First-principles data

formula, symmetry, functional, density [g/cm³], energy above competing phases [meV/atom], cohesive energy [eV/atom], states at Fermi level [per eV per atom]
CsCoMnO4, "I-4, #82", PBE, 3.86, 42, 4.62, 0.46